First-principles data

[GGA-PBE] Ti2Fe3Zn2 [P6/mmm]: density = 6.87 g/cm^3, E_compound − E_competing phases = 153 meV per atom, energy of cohesion = 4.04 eV/atom, N(E_F) = 0.58 per eV per atom
[GGA-PBE] hexagonal Ti5B4S3 [P-6m2]: density = 4.55 g/cm^3, E_compound − E_competing phases = 25 meV per atom, energy of cohesion = 6.30 eV/atom, N(E_F) = 0.21 per eV per atom
[r2SCAN+rVV10] monoclinic BiBeCl5 [P2_1/c]: density = 3.71 g/cm^3, E_compound − E_competing phases = 58 meV per atom, energy of cohesion = 3.23 eV/atom
[GGA-PBE] orthorhombic Cs2CuVSe4 [Fddd]: density = 4.27 g/cm^3, energy of cohesion = 3.55 eV/atom
[GGA-PBE] tetragonal YPt4Zn8 [I4/mmm]: density = 10.91 g/cm^3, E_compound − E_competing phases = 29 meV per atom, energy of cohesion = 3.23 eV/atom, N(E_F) = 0.41 per eV per atom
[GGA-PBE] C3N4 [I-42m]: density = 3.64 g/cm^3, E_compound − E_competing phases = 630 meV per atom, energy of cohesion = 5.76 eV/atom [lab value: C3N4 (cubic (c-C3N4), primitive): density 2.62 g/cm³ (X-ray density, recovered to ambient, X-ray diffraction)]
[r2SCAN meta-GGA] triclinic Li2Mg5Ni3O10 [P-1]: density = 4.41 g/cm^3, E_compound − E_competing phases = 28 meV per atom
[r2SCAN meta-GGA] orthorhombic LiCuMnS2 [Fdd2]: density = 3.56 g/cm^3, E_compound − E_competing phases = 27 meV per atom, energy of cohesion = 3.86 eV/atom
[r2SCAN meta-GGA] orthorhombic MnRuOs3 [Cmcm]: density = 17.58 g/cm^3, E_compound − E_competing phases = 24 meV per atom, energy of cohesion = 6.80 eV/atom, N(E_F) = 0.67 per eV per atom
[r2SCAN+U] rhombohedral MnSi(BO3)2 [R-3]: density = 3.84 g/cm^3, E_compound − E_competing phases = 59 meV per atom
[r2SCAN meta-GGA] orthorhombic Zr4PtSi4 [Amm2]: density = 7.19 g/cm^3, E_compound − E_competing phases = 10 meV per atom, energy of cohesion = 6.29 eV/atom, N(E_F) = 0.52 per eV per atom
[GGA-PBE] Lu6WO12 [R-3]: density = 9.50 g/cm^3, E_compound − E_competing phases = -6 meV per atom, energy of cohesion = 7.01 eV/atom
[r2SCAN+rVV10] orthorhombic Cs3MnBr5 [Cmcm]: density = 4.44 g/cm^3, E_compound − E_competing phases = 53 meV per atom, energy of cohesion = 3.23 eV/atom [lab value: Cs3MnBr5 (Cs3CoCl5 type, I4/mcm): density 3.95 g/cm³ (X-ray density, X-ray powder diffraction)]
[r2SCAN meta-GGA] cubic cadmium polonide (CdPo) [F-43m]: density = 6.93 g/cm^3, E_compound − E_competing phases = -220 meV per atom, energy of cohesion = 1.99 eV/atom, N(E_F) = 0.00 per eV per atom [lab value: density 7.2 g/cm³ (sphalerite)]
[GGA-PBE] orthorhombic FeCo2B [Cmcm]: density = 8.07 g/cm^3, E_compound − E_competing phases = 20 meV per atom, energy of cohesion = 5.51 eV/atom, N(E_F) = 0.98 per eV per atom
[r2SCAN meta-GGA] tetragonal NiPS [P4_12_12]: density = 4.21 g/cm^3, E_compound − E_competing phases = 46 meV per atom, energy of cohesion = 4.07 eV/atom
[GGA-PBE] Rb2SnBi2 [Ibam]: density = 4.92 g/cm^3, E_compound − E_competing phases = 9 meV per atom, energy of cohesion = 2.24 eV/atom
[r2SCAN+U] tetragonal K2NaNiF6 [I4/mmm]: density = 3.35 g/cm^3, E_compound − E_competing phases = -26 meV per atom
[r2SCAN meta-GGA] hexagonal diiron phosphide (Fe2P) [P-62m]: density = 7.21 g/cm^3, E_compound − E_competing phases = 19 meV per atom, energy of cohesion = 4.54 eV/atom, N(E_F) = 0.44 per eV per atom [lab value: density 6.77 g/cm³ (Fe2P type)]
[GGA-PBE] orthorhombic K2MnS2 [Ibam]: density = 2.44 g/cm^3, E_compound − E_competing phases = -36 meV per atom, energy of cohesion = 3.39 eV/atom
[r2SCAN+rVV10] orthorhombic BaCaSb [Pnma]: density = 4.53 g/cm^3, E_compound − E_competing phases = 77 meV per atom, energy of cohesion = 3.49 eV/atom, N(E_F) = 0.50 per eV per atom
[r2SCAN meta-GGA] orthorhombic MgAuF7 [Imma]: density = 4.45 g/cm^3, E_compound − E_competing phases = -34 meV per atom, energy of cohesion = 3.19 eV/atom
[r2SCAN meta-GGA] orthorhombic BaHg2Sb2 [Pnma]: density = 8.18 g/cm^3, E_compound − E_competing phases = 16 meV per atom, energy of cohesion = 2.14 eV/atom, N(E_F) = 0.054 per eV per atom
[r2SCAN meta-GGA] orthorhombic Sr4AgPSe2 [Cmcm], no spin: density = 4.29 g/cm^3, energy of cohesion = 3.86 eV/atom, N(E_F) = 0.23 per eV per atom